DFT results

According to DFT (LDA), the (100) surface of AgAl3 (P4/nmm, #129) (12.9 Å thin film) (remark: doubtful: it includes the strain energy of another functional's geometry) has a surface energy γ of 1.10 J m-2.

At the DFT-PBEsol level, the (100) surface of AlNOZn (Pca21, #29) (8.2 Å thin film) shows a surface energy γ of 1.61 J m-2.